DFT results

Crystal & Symmetry & Method & Atomic volume [Å^3/atom] \\
\hline
MgCaLi$_{4}$O$_{4}$ & P$\bar{3}$m1, No. 164 & r2SCAN & 9.4 \\